Simulation summary

| Crystal | Space group | Case | Method | Remark | Result |
|---|---|---|---|---|---|
| alpha-Al2O3 | R-3c | Cl on O's site next to Ge on Al's site, in its lowest form at each charge | DD-r2SCAN | not checked against measurements | relaxation volume (charge 0) 21.7 Å³; slope of the formation energy with tensile biaxial strain in the (001) plane (charge 0) -682 meV/%; slope of the formation energy with tensile strain under uniaxial stress along [100] (charge 0, minimum over orientations) -273 meV/%; slope of the formation energy with tensile strain under uniaxial stress along [100] (charge 0, maximum over orientations) -203 meV/% |
| single W atom adsorbed on Pt(111) at a biaxial strain of −1.5% | - | - | transition-state theory on RPBE with r2SCAN+rVV10's prefactor | not checked against measurements; the prefactor is assumed, and may be tenfold off | rate per path of exchange with a surface atom (25 °C) 0.17 s⁻¹; rate per path of exchange with a surface atom (100 °C) 86 s⁻¹; rate per path of exchange with a surface atom (250 °C) 100000 s⁻¹; rate per path of exchange with a surface atom (400 °C) 5.1e+06 s⁻¹ |
| β-Si₃N₄(0001) termination carrying 6.0 OH + 6.0 NH per nm² | - | C atom (in C6H18HfN3; bonded to 3 H and N; one of 6 alike) of the adsorbed product of the step O-H* + Hf(NMe2)4 → O-Hf(NMe2)3* + HNMe2, adsorbate coverage of 0.67 per nm² | PBEsol ΔSCF on r2SCAN+rVV10 geometries | not checked against measurements; the surface is metastable, as it has a lower form; the product may have lower forms | core-level C 1s binding-energy shift (relative to C bonded to 3 H and N in gaseous Hf(NMe2)4, a mean over 8 such atoms) 0.12 eV |
| the gas-phase silylation Ir(acac)3 + SiH4 → Ir(SiH3)(acac)2 + Hacac | - | Hacac: acetylacetone (enol), acac: acetylacetonate | PBE0-D3(BJ)//ωB97X-D3(BJ) | not checked against measurements | reaction enthalpy at 298 K -4.0 kJ/mol |
| bare Rh(111) surface | - | ordered monolayer of the carboxylic acid C13H23F3O2 (R-COOH → RCOO* + ½ H2, R = 12,12,12-trifluorododecyl), molecular coverage 4.6 nm⁻², 2 per periodic cell | rev-vdW-DF2 | not checked against measurements | reaction energy per molecule (from the uncoated surface and the gas, negative if favourable) -1.78 eV; reaction energy per area (from the uncoated surface and the gas, negative if favourable) -8.2 eV/nm²; work function of the uncoated surface 5.46 eV |
| interstitial H near the interface of amorphous Al2O3 on ZnO(11-20) | - | 0.8 Å deep on the ZnO side of interface 1, q = +1 bonds to 1 O, q = -1 bonds to 2 Zn | HISS | one site in one model; one charge is only metastable; not converged with the cell's size; its depth differs with its charge; the same calculation in HSE06 missed its lab check | transition level above valence band of ZnO (+1/0) 5.79 eV; transition level above valence band of ZnO (+1/-1) 3.79 eV |
| Si DB (N_3 back-bonds) with added H near the Si₃N₄/GaN(11̄00) interface | - | in the amorphous Si₃N₄, 5.0 Å away from interface 2 | r²SCAN | one site in one model; shallow levels aren't counted; a lower structure may be missing; a form with H as a separate proton is probably lower | stable charge across the gap of GaN 0.00 e |
| hydroxylated MgO(111), with 13.1 bridging OH per nm² | - | O atom (in C5H5MgO3; bonded to 2 O) of the adsorbed product of the step O-Mg(C5H5)* + O3 → O-Mg(C5H5O3)* (earlier: MgCp2 binds at O-H and loses Cp as CpH), coverage 1.09 per nm² | PBEsol ΔSCF on r2SCAN+rVV10 geometries | not checked against measurements; the product may have lower forms; less sure, as electrons probably drifted into a level that the hole pulls down | core-level O 1s binding-energy shift (relative to O bonded to 2 O in gaseous O3) -10.24 eV |